Simulation summary

At the r²SCAN level, the complex formed by a Be substitutional on Ga and a S substitutional on As in zinc-blende gallium monoarsenide (lowest formation energy configuration for each q) shows an isotropic elastic dipole in charge state 0 (positive for lattice expansion) of -7.3 eV.
At the RPBE//r2SCAN+rVV10 level, the ligand transfer Cl* + HI → I* + HCl, which hands I to a top Hf atom (originally bonded to 4 O and 3 Cl) on HfO2(-111) (monoclinic, chlorinated surface, 9.2 Cl/nm²) (cell area 1.31 nm²) (remark: r2SCAN+rVV10 missed its lab check on barriers; a far lower form of the product probably exists; a lower path may exist; includes the strain of a crowded layer; the saddle may be that of another motion) shows a reverse barrier from the adsorbed products of 0.26 eV.
At the r2SCAN+rVV10 level, the band of the bend of OH bonded to two Zn (mixed with the Ga-O stretch of OH bonded to Ga; the 3rd highest in wavenumber of 3 such; one mode per cell) on InGaZnO4 (amorphous, surface OH: 6.9 nm⁻²) (simulation cell of 1.2 nm²) (remark: one small patch, and a learned potential made the glass) shows a contribution of the assigned motion to the band of 47 %.
According to r2SCAN ΔSCF, an In atom (with a share of the trapped electrons; neighbours O at 2.12, 2.15, 2.17 and 2.21 Å; nearest metal In at 2.91 Å; 3.73 Å from the defect) at an O vacancy holding one H (charge -1; as H on metal; the missing O was bonded to 2 In and 2 Zn; nearest metals Zn at 1.7 Å, Zn at 2.0 Å, In at 2.3 Å, In at 2.4 Å and Ga at 3.5 Å) in amorphous In-Ga-Zn-O (In:Ga:Zn = 5:1:3) (remark: not checked against measurements; a learned potential made the glass; it may ionize in a larger cell; metals trap two of the electrons, and in HSE06 such forms are almost never as stable as charge +1; without the cell's charged background, about 0.2 eV higher per unit of positive charge) has a core-electron binding energy shift ΔCEBE of In 3d from the In mean in the defect-free film of -0.35 eV.
According to PBEsol ΔSCF on HSE06 geometries, a Si atom (bonded to 3 O at 1.62 to 1.64 Å and 1 Si at 2.41 Å; 1.3 Å from the defect's centre; 2.6 Å into the amorphous SiO2 from the interface) at an O vacancy (charge 0; 3.4 Å into the amorphous SiO2 from the interface) in a stack of SiO2 on Si0.75Ge0.25(110) strained to Si (remark: atoms' shifts narrowly missed their lab check; one small model of the interface; the frozen core made Si's shifts 12% too large in test molecules; includes this model's interface dipole) has a shift in the silicon 2p core-electron binding energy from its mean inside the pristine Si0.75Ge0.25 of 2.83 eV, a Si 2p ΔBE (initial-state part, ref. mean BE inside Si0.75Ge0.25 without the defect) of 1.18 eV and a final-state shift ΔE_fin(Si 2p) relative to the defect-free Si0.75Ge0.25 interior mean of 1.65 eV.
At the HSE level, Mg on Ga's site next to Sn on Ga's site in beta-Ga2O3 in C2/m (in its lowest form at each charge) (remark: not checked against measurements) shows a V_rel (q = 0) of 8.8 Å³, a strain derivative of the formation energy in charge state 0 under tensile biaxial strain in the (001) plane of -142 meV/% and a ∂E_form/∂ε for [100] uniaxial loading with free lateral relaxation, tensile strain positive, charge 0 of -33 meV/%.
At the r2SCAN with a full core hole level, an O atom (neighbours In at 2.01 Å (which has 6 O), In at 2.05 Å (6 O), In at 2.11 Å (6 O)) in amorphous In2O3 (a-In2O3) (quenched structure 7, no defects, broadening of 1 eV, energy axis shifted so the ZnO peak matches experiment) (remark: such values missed their lab check; a learned potential made the glass) shows an oxygen K-edge XAS onset (0.25 Mb cross-section threshold) of 531.40 eV, an O K-edge absorption centroid position in the 528–548 eV window of 538.37 eV, a photon energy of the 1st of 4 absorption maxima at the oxygen K edge of 533.8 eV, an O K-edge absorption peak energy (2nd of 4 peaks) of 536.6 eV, a photon energy at the 3rd of 4 O K-edge absorption maxima of 539.5 eV and a X-ray absorption peak energy Ep (O K edge, 4th of 4 peaks) of 542.6 eV.
According to harmonic transition-state theory on optB88-vdW//rev-vdW-DF2, RuOF4* + H* → RuOF3* + HF* on Ru(0001) (11.8 H/nm² precoverage) (A = 1.02 nm²) (remark: the same calculation in rev-vdW-DF2 missed its lab check on clean surfaces' barriers; the barrier may be too low, as DFT didn't follow the whole path; DFT didn't follow the whole path; may be too fast, as any rise to the separated fragments isn't counted) has a log10 of the forward reaction rate per site in s⁻¹ at unit coverages and 200 °C of 5.1, a log10 of the forward reaction rate per site in s⁻¹ at unit coverages and 300 °C of 6.7 and a log10 of the forward reaction rate per site in s⁻¹ at unit coverages and 400 °C of 7.8.
At the PBE0-D3(BJ) on r2SCAN+rVV10 geometries level, one Ne atom in amorphous SnO2 (at one cell's bottleneck, in a ring of 5 Sn and 5 O atoms, centred 1.64 Å from the nearest atom of the undisturbed glass, closest contact Ne to O 2.19 Å) (remark: not checked against measurements; a learned potential made the glass) shows a permeation barrier (highest point on the lowest-barrier path through the glass, relative to the free gas) of 2.92 eV and a migration barrier from the lowest-energy site to the highest saddle point on the most favorable path through the glass of 2.23 eV.
According to r2SCAN on r2SCAN+rVV10 geometries, the reaction Zr-O + H2 → Zr-H + H-O of one molecule with one Zr-O bond in amorphous Zr2Al2O7 (at one 2.12 Å bond picked for a low transition state, with the attacked Zr bonded to 6 O, and the leaving O to 2 Al and 1 Zr at angles of 108° and 130° to the bond) (remark: the same calculation in r2SCAN+rVV10 missed its lab check on reaction energies; a learned potential made the glass; other bonds change too; the search is unsure in glasses with a metal; the attacked bond doesn't fully break) has an overall reaction energy from the free gas molecule and guest-free glass to the product (negative if downhill) of 1.27 eV.
According to rev-vdW-DF2, S in place of one Si atom 0.3 Å below the Si-terminated C49-TiSi2(021) surface (axes a < c < b, S relaxes off the site) (remark: the real surface would probably be partly covered by its own adatoms) has a Δz of S from the topmost clean-surface atoms (positive outward) of 0.51 Å, a distance of S from the ideal lattice position of 1.71 Å, a d_min(S–Si) of 2.15 Å, a d_min(S–Ti) of 2.54 Å, a Bader effective charge of S of -1.12 e and a maximum displacement of the host atoms of 0.20 Å.
According to r2SCAN+rVV10, a B substitutional on Al in Al2SbAs in P-4m2 (chemically ordered alloy) has a boron Bader net charge at a total defect charge of 0 of -0.02 e.
At the DD-r2SCAN level, the complex formed by an Al substitutional on Si and a C-on-Si antisite in 3C-carborundum in F-43m (lowest formation energy configuration for each q) (remark: not checked against measurements) shows a V_rel (q = 0) of -5.9 Å³, a (dE_f/dε_∥)_min over orientations, (001) biaxial strain, tension positive, q = 0 of 78 meV/%, a maximum dE_f/dε over defect orientations for biaxial tensile strain in the (001) plane, charge state 0 of 136 meV/%, a rate of change of the formation energy with uniaxial-stress tensile strain along [110], q = 0, lowest value over orientations of 36 meV/% and a highest slope of formation energy vs. tensile strain among defect orientations, uniaxial stress along [110], charge 0 of 88 meV/%.
According to PBEsol ΔSCF on r2SCAN+rVV10 geometries, a Si atom (bonded to O and 3 C) of intact adsorbed SiMe3(OH) on Ir(111), with a quarter layer of O in fcc hollows (2×2) (coverage 0.98 per nm²) (remark: not checked against measurements) has a core-level Si 2p3/2 binding-energy shift (relative to Si bonded to O and 3 C in gaseous SiMe3(OH), after adding the adsorbate-free surface's work function) of 0.01 eV.
At the HSE06 on r2SCAN geometries level, an In atom (bonded to 5 O; to 6 O without the defect; 4.00 Å from the defect) at an O vacancy (charge +2; the missing O was bonded to 2 In and 2 Ga; nearest metals Ga at 2.0 Å, Ga at 2.1 Å, In at 2.4 Å, In at 2.5 Å and Ga at 3.2 Å) in indium gallium oxide (amorphous, 1 In per 1 Ga) (remark: such values missed their lab check, which had only other elements; a learned potential made the glass) shows a ¹¹⁵In quadrupole coupling C_Q (eQV_zz/h) of -313 MHz.
According to r²SCAN, an O atom (bonded to 2 Ga and 1 Zn; 2.94 Å from the defect) at an O vacancy holding one H (charge -1; as H on metal; the missing O was bonded to 1 In, 2 Ga and 1 Zn; nearest metals Zn at 2.1 Å, In at 2.2 Å, Ga at 2.2 Å, Ga at 2.8 Å and Zn at 3.1 Å) in amorphous In-Ga-Zn-O (In:Ga:Zn = 1:4:1) (remark: such values missed their lab check; a learned potential made the glass; it may ionize in a larger cell; metals trap two of the electrons, and in HSE06 such forms are almost never as stable as charge +1) has a ¹⁷O NMR quadrupolar coupling parameter C_Q of 4.83 MHz and a η (EFG) of 0.47.
At the DD-RSH-CAM level, interstitial Ta in MgZn7Se8 in F-43m (an ordered alloy) (remark: a lower state may be missing; spin-orbit coupling matters here, and is left out; less sure for a partly filled d or f shell; a charge may not be stable; an unsure finite-size correction; this method missed its lab check) shows a charge-state transition level (+5/+3) referenced to the VBM of 0.06 eV and a charge-state transition level (+5/+3) under the CBM of 3.14 eV.
According to LC-ωPBE-D3(BJ)/SMD//B3LYP-D4 with no outer waters, the aqueous conversion of [Ce(C2H6O7P2)(OH)(H2O)5]⁺ (dodecahedral, singlet, ligand bound by 2 phosphoryl O, protonated at alcohol O and phosphoryl O ×2) to [Ce(C2H6O7P2)(OH)(H2O)4]⁺ (capped trigonal prismatic, singlet, ligand bound by 2 phosphoryl O, protonated at alcohol O and phosphoryl O ×2) (balanced by liquid water; ligand, in any protonation state: 1-hydroxyethane-1,1-diphosphonate) (remark: not checked against measurements) has a standard Gibbs energy change (ΔG°, 25 °C) of 1.9 kJ/mol.
According to r2SCAN on HSE06 geometries, the complex formed by a Ca substitutional on Al and a Hf substitutional on Al in sapphire (aluminum(III) oxide) (charge -1, spin 1/2, about C3 symmetry, nucleus: O with 2 Al at 1.81 to 1.82 Å, 1 Hf at 2.13 Å and 1 Ca at 2.29 Å, 2.13 Å from the atom with the most spin, mean of 3 alike) has an oxygen-17 quadrupole coupling constant (QCC) of -3.31 MHz and a site spin magnetisation (Voronoi-cell integration) of 0.035 electrons.
At the PBEsol on HSE06 geometries level, the complex formed by a Ga substitutional on Si and an interstitial Na atom in α-quartz silicon(IV) oxide in P3221 (q = +1, S = 1/2, approximately C1 symmetry) (remark: HSE06, which gave the structure, may spread the hole too far) shows a total spin-up minus spin-down population of the Ga atoms of -0.01 electrons, a total spin-up minus spin-down population of the Na atoms of 0.00 electrons, a total spin-up minus spin-down population of the O atoms of 1.02 electrons and a total spin-up minus spin-down population of the Si atoms of -0.01 electrons.
According to r²SCAN, Mn migration by the interstitial mechanism in ZrSiO4 in I41/amd (path: the lowest for long-range travel along one line, charge +3) (remark: the supercell may bias an open shell's anisotropy; not checked against measurements) has a strain derivative of the migration barrier for biaxial strain in the (001) plane (tensile positive) of -48 meV/% and a strain derivative of the migration barrier for uniaxial stress along [100] (tensile strain positive) of -23 meV/%.
According to PBEsol ΔSCF on r2SCAN+rVV10 geometries, a C atom (in a molecule with no bond to the surface; bonded to H and 2 C; one of 5 alike) of intact adsorbed SiPh(OMe)3 on (0001) face of beta-Si3N4 bearing 6.0 NH2 and 6.0 NH species per square nanometre (0.67 nm⁻² coverage) (remark: not checked against measurements; less sure, as electrons probably drifted into a level that the hole pulls down) has a core-level C 1s binding-energy shift (relative to C bonded to H and 2 C in gaseous SiPh(OMe)3, a mean over 5 such atoms) of -0.78 eV.
At the RPBE-D3(0) on r2SCAN+rVV10 geometries level, one O2 molecule on free-standing pristine monolayer InSe (remark: r2SCAN+rVV10 missed its lab check on the few such cases measured; the gas bonds to the opening on its way, and may stay there; the molecule can also react with the sheet; partly strain, at r2SCAN+rVV10's lattice constant) shows an ETS − E_sheet − E_gas for permeation of 3.09 eV and a ΔE‡ for passage through the sheet from the physisorption well of 3.16 eV.
At the r2SCAN ΔSCF level, the complex formed by a Be substitutional on B and a N-on-B antisite in hexagonal boron nitride (at the measured lattice, charge -1, atom: N with 2 B at 1.40 Å and 1 Be at 1.54 Å, 1.5 Å from the defect) (remark: such values missed their lab check) shows a change in nitrogen 1s binding energy from its perfect-crystal value of -2.45 eV, a N 1s BE shift due to initial-state effects, relative to the perfect lattice of -2.46 eV and a final-state relaxation contribution to the N 1s BE shift from the perfect-lattice value of 0.01 eV.
At the HSE06 on r2SCAN+rVV10 geometries level, ML NbOBr2 (structure type: NbOI2) (-1% equibiaxial strain, relaxation seeded with a polar structure) (remark: not checked against measurements) shows a calculated band-gap energy of 1.8 eV.
At the ωB97M-V//ωB97X-D3(BJ) level, the gas-phase oxidative addition Mo(CH2CHCH2)Cp(CO) + HCl → MoH(CH2CHCH2)CpCl(CO) (remark: this method missed its lab check on transition metals' reaction enthalpies; a species has a lower, rearranged form; the path may end in a higher isomer of the product) shows an enthalpy of reaction at 298 K of -132.0 kJ/mol, a ΔGr at 1 bar and 100 °C of -75.6 kJ/mol, a ΔGr at 1 bar and 200 °C of -60.2 kJ/mol, a ΔGr at 1 bar and 300 °C of -44.8 kJ/mol and a ΔGr at 1 bar and 400 °C of -29.5 kJ/mol.
According to LAK on r2SCAN geometries, an O atom (bonded to 3 In; 1.50 Å from the defect) at an O vacancy holding two H (charge +2; as one H on metal and a hydroxyl; the missing O was bonded to 4 In; nearest metals In at 2.2 Å, In at 2.2 Å, In at 2.2 Å, In at 2.7 Å and In at 3.8 Å) in indium gallium oxide (amorphous, 3 In per 1 Ga) (remark: such values missed their lab check; a learned potential made the glass) has a ¹⁷O NMR quadrupolar coupling parameter C_Q of 4.10 MHz.
At the r²SCAN level, Ni diffusing by the vacancy mechanism in niobium(III) nitride in P-6m2 (N-site substitutional–vacancy pair, vacancy also on the N site) (remark: not checked against measurements; activation energies built on it missed their lab check) shows a migration barrier within the (001) plane of 2.81 eV, an upper bound on the 3D migration barrier of 5.54 eV and a highest saddle-point energy for solute jumps, relative to the most stable solute–vacancy pair of 0.26 eV.
According to r2SCAN on HSE06 geometries, C on O's site next to Mg on Hf's site in HfZrO4 in Pc (polar orthorhombic phase, Hf and Zr in alternate (001) planes, charge -1, spin 1/2, on the O site with 2 Hf and 1 Zr at a mean 2.11 Å, about C1 symmetry, nucleus: C with 1 O at 1.40 Å, 1 Hf at 2.21 Å, 2 Zr at 2.31 to 2.54 Å and 1 Mg at 2.33 Å, part of the defect and with the most spin) (remark: in a test radical the isotropic part was over 25% off the all-electron value) has a carbon-13 contact hyperfine coupling of 103 MHz and a dipolar part of the ¹³C hyperfine interaction, (A∥ − A_iso)/2 of 60.9 MHz.
According to LAK on r2SCAN geometries, BAs (F-43m) at 3.12% Si occupancy of the B site (1.1×10²¹ Si atoms per cm³) (non-SOC calculation, ordered array of neutral impurities, host at its undoped r2SCAN lattice constants) (remark: the same calculation in HSE06 missed its lab check) has a calculated Δ(EC − EV) of the pristine host with the same density n of jellium-compensated electrons of -0.009 eV, an optical effective mass of the undoped host with the same number of electrons added in a jellium background of 0.377 m_0 and an unscreened ħω_p (undoped host, same electron count, jellium background) of 2.04 eV.
According to LAK on r2SCAN geometries, an In atom (bonded to 6 O; to 5 O without the defect; 2.68 Å from the defect) at interstitial H (charge -1; as a hydroxyl; nearest metals Zn at 2.4 Å, In at 2.5 Å, Zn at 2.6 Å, In at 2.7 Å and Zn at 2.7 Å) in indium zinc oxide (amorphous, 1 In per 2 Zn) (remark: such values missed their lab check, which had only other elements; a learned potential made the glass; it may ionize in a larger cell; metals trap two of the electrons, and in HSE06 such forms are almost never as stable as charge +1) has a ¹¹⁵In quadrupole coupling C_Q (eQV_zz/h) of 207 MHz.
At the r2SCAN+rVV10 level, the reaction O(g) → O(surface) on O-covered Nb(110) at a coverage of 1.1 O atoms/nm², starting from the clean surface (cell area 0.92 nm²) (remark: this method missed its lab check) shows an average reaction energy from zero to this coverage of -7.99 eV.